{"formula": "Ag-Co compound Ag6Co", "sg": "R-3, No. 148", "xc": "PBEsol+SOC", "electronic density of states near the Fermi level (within about 0.2 eV) [states/eV per atom]": 0.671, "largest atomic spin magnetic moment [μB]": 1.780, "magnitude of the largest atomic orbital magnetic moment [μB]": 0.179}
{"formula": "Ta-Co-Al-Ga compound Ta2Co12AlGa", "sg": "I4/mmm, No. 139", "xc": "PBEsol+DMFT", "maximum long-time d-shell magnetic moment in the paramagnetic phase [μB]": 0.823, "instantaneous d-shell moment (maximum over sites) [μB]": 1.577, "quasiparticle mass enhancement": 1.938}
{"formula": "Cu2ZnSnS4 (copper zinc tin sulfide)", "sg": "Ama2, No. 40", "xc": "LAK", "remark": "doubtful: it includes the strain energy of another functional's geometry", "total-energy difference E − E(ordered I-42m) [meV atom⁻¹]": 99.31}
{"formula": "LaYTa2O8", "sg": "C2", "case": "-1% biaxial strain in the (001) plane", "xc": "r²SCAN", "remark": "doubtful", "CBM effective mass [m_e]": 1.40}
{"formula": "Zr4GeCdC2", "sg": "P-6m2, No. 187", "xc": "PET-MAD-S 1.6 (machine-learned potential)", "c44 [GPa]": 38.03, "Poisson's ratio (Voigt–Reuss–Hill average)": 0.282, "polycrystalline longitudinal sound velocity [km/s]": 5.393, "polycrystalline transverse sound velocity [km/s]": 2.974, "Debye characteristic temperature from elastic data [K]": 380.3}
{"formula": "Nb-Au compound Nb4Au", "sg": "Fmmm, No. 69", "case": "+1.2% uniaxial strain along [001]", "xc": "PBEsol", "electronic density of states near the Fermi level (within about 0.2 eV) [states/eV per atom]": 0.848, "energy difference ΔE with respect to the unstrained lattice [meV atom⁻¹]": 1.053, "uniaxial stress (tension positive) [GPa]": 2.171}
{"formula": "Na2Cr2O7 (sodium chromium oxide)", "sg": "C2/m, No. 12", "xc": "PBEsol", "remark": "doubtful", "CBM effective mass [m_e]": 3.68}
{"formula": "SnMg2K2Rb2Si", "sg": "Amm2, No. 38", "xc": "r²SCAN", "hole conductivity effective mass (directional harmonic mean) [m_e]": 1.185}
{"formula": "InSbO4", "sg": "Cmcm, No. 63", "xc": "PBEsol", "bulk elastic modulus [GPa]": 59}
{"formula": "HfZrTaS6", "sg": "P3m1", "case": "at 2 GPa", "xc": "LDA", "electronic density of states near the Fermi level (within about 0.2 eV) [states/eV per atom]": 0.304}
{"formula": "Hg3Cd4S6Se", "sg": "R3m, No. 160", "xc": "Stillinger-Weber (force field)", "remark": "without LO-TO splitting", "highest Γ-point phonon frequency [cm⁻¹]": 376}
{"formula": "HfTiMo2O10", "sg": "P-1", "case": "+2.4% uniaxial strain along [001], other dimensions held", "xc": "HSE06", "CBM effective mass [m_e]": 0.96}